DFT (r2SCAN) gives Au7In2Ga2 (space group C2/m) (-1.5% biaxial strain in the (001) plane, other dimensions held) a theoretical band gap of 0.00 eV.